Simulation summary

- Pt (Fm3̄m, #225), H interstitial (Hᵢ), alternative low-energy site, H coordinated by 3 Pt, 1.71 Å from the nearest ideal Pt position: r2SCAN (remark: run without spin, though r2SCAN would give the crystal moments) vibrational energy ħω of H in the fixed host (lowest of three modes) 75 meV, vibrational energy ħω of H in the fixed host (middle of three modes) 114 meV, vibrational energy ħω of H in the fixed host (highest of three modes) 114 meV
- NbAl₃ (I4/mmm, #139), H interstitial (Hᵢ), H at its preferred site, with 1 Nb and 4 Al in its coordination shell: r2SCAN vibrational energy ħω of H in the fixed host (lowest of three modes) 77 meV, vibrational energy ħω of H in the fixed host (middle of three modes) 77 meV, vibrational energy ħω of H in the fixed host (highest of three modes) 200 meV
- Rh (Fm-3m), interstitial H, most stable site, H next to 6 Rh: r2SCAN vibrational energy ħω of H in the fixed host (lowest of three modes) 81 meV, vibrational energy ħω of H in the fixed host (middle of three modes) 81 meV, vibrational energy ħω of H in the fixed host (highest of three modes) 81 meV
- Al3Sc (Pm-3m), interstitial H, another low site, H next to 6 Al, 2.04 Å from the nearest ideal Al site: r2SCAN vibrational energy ħω of H in the fixed host (lowest of three modes) 101 meV, vibrational energy ħω of H in the fixed host (middle of three modes) 101 meV, vibrational energy ħω of H in the fixed host (highest of three modes) 101 meV
- Ti (P6₃/mmc, #194), H interstitial (Hᵢ), alternative low-energy site, H coordinated by 4 Ti, 1.76 Å from the nearest ideal Ti position: r2SCAN vibrational energy ħω of H in the fixed host (lowest of three modes) 128 meV, vibrational energy ħω of H in the fixed host (middle of three modes) 178 meV, vibrational energy ħω of H in the fixed host (highest of three modes) 178 meV
- Nb2N (P-31m), interstitial H, another low site, H next to 6 Nb and 2 N, 2.17 Å from the nearest ideal Nb site: r2SCAN vibrational energy ħω of H in the fixed host (lowest of three modes) 92 meV, vibrational energy ħω of H in the fixed host (middle of three modes) 92 meV, vibrational energy ħω of H in the fixed host (highest of three modes) 143 meV
- IrO₂ (P4₂/mnm, #136), V_Ir–H complex, H coordinated by 1 O: r2SCAN vibrational energy ħω of H in the fixed host (lowest of three modes) 56 meV, vibrational energy ħω of H in the fixed host (middle of three modes) 110 meV, vibrational energy ħω of H in the fixed host (highest of three modes) 416 meV
- Ti₂N (P4₂/mnm, #136), H diffusing interstitially, H surrounded by 4 Ti and 2 N at the rate-determining saddle point for three-dimensional diffusion: r2SCAN vibrational energy ħω of H in the fixed host (lower of two modes across the path) 189 meV, vibrational energy ħω of H in the fixed host (higher of two modes across the path) 251 meV